Computed values

Compound, Space group, System, Functional, Remark, Hole mass (harmonic mean over directions) [m_e]
SrPbTi2O6, P4/mmm, -0.75% biaxial strain in the (001) plane, revTPSS, doubtful, 1.383